Computed values

An H atom (of a hydroxyl; nearest O at 0.976 and 2.21 Å; its O has Ga at 1.88 Å (which has 4 O), Zn at 2.09 Å (4 O), Zn at 2.12 Å (5 O)) at interstitial H (charge +1; as a hydroxyl; nearest metals Ga at 2.3 Å, Zn at 2.6 Å, Zn at 2.7 Å, Ga at 2.9 Å and In at 3.1 Å) in low-density a-InGaZnO₄ (ρ = 5.53 g/cm³) was studied in HSE06 on r2SCAN geometries (remark: such values missed their lab check, which had only other elements; a learned potential made the glass), where its ²H quadrupole coupling constant C_Q equals 0.267 MHz and its EFG asymmetry parameter η equals 0.05.